[Bi(C6H5N3)(OH)(H2O)6]2+ (solvent: water), dodecahedral, singlet, ligand bound by 1 ring N, protonated at ring N; ligand, in any protonation state: benzotriazole by B3LYP-D4/C-PCM with 12 explicit outer waters => average distance between Bi and the coordinating ring N of the ligand 2.747 Å, Bi–O(H) bond length (avg.) 2.247 Å, Bi–water bond distance (avg.) 2.588 Å, number of hydrogen bonds donated to outer-sphere water molecules 10, count of accepted hydrogen bonds from outer-sphere water 5